Simulation summary

rVV10 gives a sheet of ordered Hf<sub>0.25</sub>Zr<sub>0.5</sub>Ti<sub>0.25</sub>Te<sub>2</sub> in No. 10 (2 layers) (remark: doubtful) a DOS near E<sub>F</sub> (about ±0.2 eV) of 0.277 states/eV per atom.